Computed values

Calculations on Sn at the Σ5 (210)[001] symmetric tilt grain boundary in bcc Mo (substituting for Mo, 1.13 solute atoms per nm²) with r2SCAN + Landauer transport (remark: this method missed its lab check on pure metals' clean boundaries; may not be converged) yield a specific resistance added to the clean boundary's of 0.043 fΩ m², a specific resistance of 0.988 fΩ m², a mean electron reflection probability of 54.5 % and a Landauer conductance per area of 0.5514 ×10¹⁵ S/m².